According to DD-PBE0 on HSE06 geometries, the lanthanum–silicon complex (LaZr–SiHf) in HfZrO4 (HZO) (Pc) (polar orthorhombic phase, Hf and Zr in alternate (001) planes, charge 0, spin 1/2, about C1 symmetry, nucleus: Si with 4 O at 1.66 to 1.70 Å, part of the defect, 2.81 Å from the atom with the most spin) (remark: a lower, rearranged state exists; the isotropic part lacks core polarization) has an A_iso(²⁹Si) of 1.71 MHz and a b(²⁹Si) (A∥ = a + 2b) of -0.40 MHz.

According to PBE0-D3(BJ)/SMD//B3LYP-D4, Si-Si bond oxidation in an aqueous medium with HO2⁻ as the oxidant (silicon represented by a SiH(SiH3)F-SiH3 cluster) (multistep oxidation in 1 M etchant with 3 extra explicit solvent waters) (remark: this method missed its lab check; another of the molecules may react from a side branch more easily) has a Gibbs free energy of activation ΔG‡ at 25 °C for the greatest climb from the reactants or any previously reached minimum of 25.1 kJ mol⁻¹ and a log10 of the reaction rate per bond in 1/s from the Eyring equation at 25 °C with 1 M etchant of 8.4.

According to RPBE//rev-vdW-DF2, Ni(iPr-amd)2 adsorbed on Ni/Si-terminated NiSi(111) precovered with 3.9 CH3 per nm² (1.54 nm² cell, iPr-amd: N,N'-diisopropylacetamidinate) (remark: the same calculation in rev-vdW-DF2 missed its lab check on clean surfaces; an adsorbed state may be short-lived) has an adsorbate binding energy (negative = attractive) of 0.75 eV.

According to PBEsol ΔSCF on r2SCAN+rVV10 geometries, a surface O atom (bonded to Si, and to Hf of the adsorbate; 3.2 Å below the adsorbate-free surface's top heavy atom) beside reacted Hf(OMe)4 (turned into C4H13HfO4 (with H from the slab, on O)) on amorphous SiO2 with 2.1 OSiMe3 and 2.1 OH per nm² (coverage 0.69 per nm²) (remark: its lab check passed, but had no case like this; one small patch, and a learned potential made the glass; the surface is metastable, as it has a lower form; other products may be lower) has an O 1s core ionization energy (relative to the vacuum level of the surface with no adsorbate, calibrated using one experimental peak) of 535.47 eV and an O 1s CLS relative to the substrate component of -2.08 eV.

According to r2SCAN on HSE06 geometries, the nitrogen–strontium complex (NO–SrHf) in baddeleyite-type hafnium dioxide (charge +2, spin 1/2, on the O site with 3 Hf at a mean 2.08 Å, about C1 symmetry, nucleus: O with 1 N at 1.34 Å, 2 Hf at 2.14 to 2.36 Å and 1 Sr at 2.37 Å, 1.34 Å from the atom with the most spin) has an e²qQ/h for ¹⁷O of -11.8 MHz and an integrated spin magnetization in the atom's Voronoi volume of 0.138 electrons.

According to ωB97M-V/SMD//B3LYP-D4, the third TS of H2PO4⁻-induced Si–N bond scission in aqueous Si(NHSiH3)2(NH2)-NHSiH3 (a molecular model of silicon nitride) (3 further explicit waters, etchant at 1 mol/L, associative path; at this point: Si-N breaks) has a Wiberg bond index of the Si–N bond to the leaving group of 0.17, an IAO net charge q(Si) of the central atom of 1.77 e and an IAO charge on the leaving N of -0.99 e.

According to RPBE, Mn at the coincidence interface of Rh(111) with TiN(001) (one solute atom per 1.00 nm², matched at 16:11 surface cells, rotated by 4.3°, TiN strained by 2.4% and -0.8%) (remark: the same calculation in r2SCAN missed its lab check; an idealized interface, with no sites tried inside the TiN) has an effect of solute on work of separation, per solute atom, Rice-Wang (positive = cohesion-enhancing, negative = embrittling), TiN-side fracture surface carrying the solute of 2.87 eV.

At the transition-state theory with Eckart tunneling on PW6B95-D3(BJ)//ωB97X-D3(BJ) level, the gas-phase protolysis Hf(N(CH3)2)3Cp + CH3OH → Hf(N(CH3)2)2(CH3O)Cp + HN(CH3)2 (remark: the same calculation in ωB97M-V missed its lab check on rates; a lower saddle may exist; overstated, as the saddle lies below the reactants) shows a common logarithm of the high-pressure limiting rate coefficient in cm³ molecule⁻¹ s⁻¹ at 100 °C of -13.7, a common logarithm of the high-pressure limiting rate coefficient in cm³ molecule⁻¹ s⁻¹ at 200 °C of -14.1, a common logarithm of the high-pressure limiting rate coefficient in cm³ molecule⁻¹ s⁻¹ at 300 °C of -14.3 and a common logarithm of the high-pressure limiting rate coefficient in cm³ molecule⁻¹ s⁻¹ at 400 °C of -14.4.